Crystal	Symmetry	Method	Bulk modulus [GPa]
monoclinic KCN₄HO₅	No. 9	r²SCAN	18
LiZr2(AsO4)3	R-3c	r²SCAN	72
orthorhombic chromium monophosphide (CrP)	No. 62	r²SCAN	86
tetragonal LaIr₂SnP	No. 129	r²SCAN	151
orthorhombic C₁₄H₈N₆O₄Pb	No. 18	r2SCAN+rVV10	31
Pd7Ge2Bi	I4/mmm	r²SCAN	147
o-lutetium manganite	-	r2SCAN+U	182
C12H8O10P2W2	P-1	r2SCAN+rVV10	12